{"formula": "tetragonal Bi₂O₂Te", "sg": "I4/mmm", "case": "Bi-site Sn, 1 of 10 replaced", "xc": "DFT-PBEsol", "substitutional energy [eV]": 0.12}
{"formula": "monoclinic MgFeF₄", "sg": "C2/c", "case": "F-site Cl (next to 1 Fe and 2 Mg), 1 of 16 replaced", "xc": "DFT-PBEsol", "substitutional energy [eV]": 2.63}
{"formula": "orthorhombic Ir₂Si", "sg": "Pnma", "case": "Ir-site Bi (site 1 of 2), 1 of 16 replaced", "xc": "hybrid DFT (HSE06)", "substitutional energy [eV]": 3.95}
{"formula": "Fe3Ge", "sg": "Fm-3m", "case": "Ni substituting for Ge, 1 in 8", "xc": "r2SCAN+rVV10", "substitutional energy [eV]": 0.21}
{"formula": "orthorhombic ordered MoS₁.₅Te₀.₅", "sg": "Pmm2", "case": "Mo-site Fe (site 4 of 4), 1 of 8 replaced", "xc": "rVV10", "substitutional energy [eV]": 2.66}
{"formula": "Ta5Si3", "sg": "Fmmm", "case": "Cd substituting for Si (10-fold site), 1 in 12", "xc": "DFT-PBEsol", "substitutional energy [eV]": 2.45}
{"formula": "Ag3AsS4", "sg": "Pmn21", "case": "Zn substituting for As, 1 in 4", "xc": "DFT (LDA)", "remark": "doubtful: it includes the strain energy of another functional's geometry", "substitutional energy [eV]": 0.26}
{"formula": "rhombohedral K₂NaSbCl₆", "sg": "R3", "case": "K-site Sr (site 2 of 2), 1 of 8 replaced", "xc": "OFR2", "remark": "doubtful: it includes the strain energy of another functional's geometry", "substitutional energy [eV]": -0.08}